1. B1 thallium chloride: PBE energy per atom referenced to the CsCl-type structure -46.42 meV atom⁻¹
2. L10 iron platinum: PW91 (remark: doubtful: it includes the strain energy of another functional's geometry) energy per atom referenced to the CsCl-type structure -168.1 meV atom⁻¹
3. orthorhombic CoFe (space group Cmmm): r²SCAN (remark: doubtful: it includes the strain energy of another functional's geometry) energy per atom referenced to the CsCl-type structure 94.53 meV atom⁻¹
4. orthorhombic NbRu (space group Cmmm): PBE (remark: doubtful: it includes the strain energy of another functional's geometry) energy per atom referenced to the CsCl-type structure 93.22 meV atom⁻¹
5. rhombohedral TlBi (space group R3̄m): PET-OMAD-S (machine-learned potential) energy per atom referenced to the CsCl-type structure -54.25 meV atom⁻¹
6. rhombohedral NiZn (space group R3̄m), initial structure: C2/m: MACE-MPA-0 (machine-learned potential) energy per atom referenced to the CsCl-type structure 100.0 meV atom⁻¹
7. rhombohedral NiTi (space group R3̄m): PBEsol (remark: doubtful: it includes the strain energy of another functional's geometry) energy per atom referenced to the CsCl-type structure 257.6 meV atom⁻¹
8. rhombohedral NiFe (space group R3̄m): PET-OMat-S (machine-learned potential) energy per atom referenced to the CsCl-type structure -87.57 meV atom⁻¹